| Crystal | Space group | Method | net magnetization [μB/atom] |
|---|---|---|---|
| Th<sub>2</sub>SiI<sub>2</sub> | P-3m1, #164 | vdW-DF3-opt2 | 0.0 |
| PdCu5 | Cmmm | r2SCAN | 0.0 |
| CdSbI | Cmcm, #63 | rev-vdW-DF2 | 0.0 |
| Ti<sub>6</sub>ZnGa | Pmm2, #25 | r2SCAN | 0.0 |